When a sheet of α-ZrI2 (P21/m) (4 layers) is calculated with rVV10, the cleavage energy Ecl is 0.34 J m-2.